* cubic Zn4MoZr (F-43m): HSE12 average DOS within approximately ±0.2 eV of the Fermi level 0.288 states/eV per atom
* cubic AlZnMgEu (F-43m), at 1.5 gigapascals: LDA+U average DOS within approximately ±0.2 eV of the Fermi level 0.349 states/eV per atom, average band velocity magnitude at E_F 7.826 10⁵ m/s, spin polarization ratio near the Fermi energy 12.00 %, largest atomic spin magnetic moment 6.868 μB